| formula | system | theory | remark | ΔE(free molecule + empty glass → pre-reaction complex) [eV] |
|---|---|---|---|---|
| amorphous HfSiO4 | reaction Si-O + CH3OH → Si-OCH3 + H-O of one molecule with one Si-O bond, at one 1.63 Å bond picked as typical, with the attacked Si bonded to 4 O, and the leaving O to 1 Si and 1 Hf at an angle of 137° to the bond | r2SCAN on r2SCAN+rVV10 geometries | not checked against measurements; a learned potential made the glass; other bonds change too; the search is unsure in glasses with a metal | 0.55 |
| amorphous GeSe | reaction Ge-Ge + H2O → Ge-OH + H-Ge of one molecule with one Ge-Ge bond, at one 2.56 Å bond picked as typical, with the attacked Ge bonded to 1 Se and 2 Ge, and the leaving Ge to 1 Se and 3 Ge at angles of 98°, 128° and 132° to the bond | PBE0-D3(BJ) on r2SCAN+rVV10 geometries | not checked against measurements; a learned potential made the glass; other bonds change too; includes a lasting rearrangement of the glass | 0.04 |
| Hf₂Si₂O₅N₂ (amorphous) | reaction Si-N + H2 → Si-H + H-N of one molecule with one Si-N bond, at one 1.68 Å bond picked for a low transition state, with the attacked Si bonded to 2 O and 2 N, and the leaving N to 2 Si and 1 Hf at angles of 121° and 128° to the bond | r2SCAN on r2SCAN+rVV10 geometries | not checked against measurements; a learned potential made the glass; the search is unsure in glasses with a metal | 0.36 |
| amorphous silicon oxycarbide with 9% C and no H (modelled as Si42C10O64) | reaction Si-C + HCl → Si-Cl + H-C of one molecule with one Si-C bond, at one 1.88 Å bond picked for a low transition state, with the attacked Si bonded to 2 O and 2 C, and the leaving C to 4 Si at angles of 87°, 109° and 139° to the bond | PBE0-D3(BJ) on r2SCAN+rVV10 geometries | not checked against measurements; the glass is a bond-switching model | -0.43 |
| GeS₂ (amorphous) | reaction S-S + H2O → S-OH + H-S of one molecule with one S-S bond, typical single bond, r = 2.05 Å, attacked S (1 S, 1 Ge), leaving S (1 S, 1 Ge, 101° to the bond) | PBE0-D3(BJ) on r2SCAN+rVV10 geometries | not checked against measurements; a learned potential made the glass | -0.31 |
| HfAl₂O₅ (amorphous) | reaction Al-O + H2 → Al-H + H-O of one molecule with one Al-O bond, at a 1.79 Å scissile bond chosen as representative, where the attacked aluminum has 4 O ligands and the leaving oxygen binds 1 Al and 2 Hf at 120° and 128° to the bond | r2SCAN on r2SCAN+rVV10 geometries | not checked against measurements; a learned potential made the glass; the search is unsure in glasses with a metal | 0.36 |
| amorphous Si2N2O | reaction Si-O + CH3OH → Si-OCH3 + H-O of one molecule with one Si-O bond, at one 1.64 Å bond picked as typical, with the attacked Si bonded to 1 O and 3 N, and the leaving O to 2 Si at an angle of 114° to the bond | r2SCAN+rVV10 | not checked against measurements; a learned potential made the glass; other bonds change too | 1.48 |
| phosphosilicate glass (PSG) with P:Si = 1:8 (Si₃₂P₄O₇₄ model) | reaction Si-O + CH3OH → Si-OCH3 + H-O of one molecule with one Si-O bond, one 1.63 Å bond chosen for a low-energy saddle point, first coordination shell 4 O around the attacked Si and 1 P + 1 Si around the leaving O, whose bond angle is 155° | PBE0-D3(BJ) on r2SCAN+rVV10 geometries | not checked against measurements; the glass is a bond-switching model | -0.46 |
| hydrogenated amorphous silicon carbon nitride (SiCN:H) with 21 at.% H (model composition Si₄₆N₃₂C₂₆H₂₈) | reaction Si-H + H2 → Si-H + H2 of one molecule with one Si-H bond, scission of one typical 1.49 Å bond, first shell of attacked Si: 1 H + 1 N + 2 C, of departing H: 1 Si | r2SCAN+rVV10 | not checked against measurements; the glass is a bond-switching model; this glass's gap and easiest reactions may be those of defects | 0.14 |
| Si₄₀C₄₄H₆₀ model of a-SiC:H at 42 at% H | reaction Si-C + H2S → Si-SH + H-C of one molecule with one Si-C bond, one reaction site selected for a low transition state, bond length 1.9 Å, 4 C on the attacked Si, 4 Si on the leaving C, angles to that bond at C of 84°, 104° and 136° | r2SCAN on r2SCAN+rVV10 geometries | not checked against measurements; the glass is a bond-switching model | 0.42 |
| TiSi₂O₆ (amorphous) | reaction Si-O + NH3 → Si-NH2 + H-O of one molecule with one Si-O bond, at a typical Si–O–Si linkage of 134°, breaking bond 1.61 Å, target Si bonded to 4 O, leaving O to 2 Si | r2SCAN on r2SCAN+rVV10 geometries | not checked against measurements; a learned potential made the glass; other bonds change too; the search is unsure in glasses with a metal; counted from a lower form of the glass | -0.73 |
| a-SiO₂ with OH:Si = 1:6 (Si₃₆O₇₅H₆ cell) | reaction Si-O + CH3OH → Si-OCH3 + H-O of one molecule with one Si-O bond, at a typical Si–O–Si linkage of 132°, breaking bond 1.64 Å, target Si bonded to 4 O, leaving O to 2 Si | r2SCAN on r2SCAN+rVV10 geometries | not checked against measurements; the glass is a bond-switching model; includes a lasting rearrangement of the glass | -0.12 |